DFT results

compound & symmetry & theory & remark & formation energy [eV/atom] & experiment \\
\hline
MoW2Nb2 & Cm, #8 & PET-OMat-S (machine-learned potential) & - & -0.1 & - \\
ZnCdSSe & P3m1, #156 & revPBE & doubtful: it includes the strain energy of another functional's geometry & -0.7 & - \\
Pt2SSe2Te & P3m1, #156 & SevenNet-0 (machine-learned potential) & doubtful: it includes the strain energy of another functional's geometry & -0.3 & - \\
Na4SiGeS6 & Cm, #8 & PBEsol & doubtful: it includes the strain energy of another functional's geometry & -0.9 & - \\
Ag2Sc & I4/mmm, #139 & LDA & doubtful: it includes the strain energy of another functional's geometry & -0.3 & - \\
MgCdHg3ZnTe6 & P1 & PBE & doubtful: it includes the strain energy of another functional's geometry & -0.3 & - \\
RhNiAl2 & P4/mmm & PBEsol & - & -0.9 & - \\
TiZnO3 & Pna2_1, #33 & MACE-MPA-0 (machine-learned potential) & - & -2.5 & TiZnO3 (R-3): formation enthalpy = -309.1 kcal/mol (298 K) \\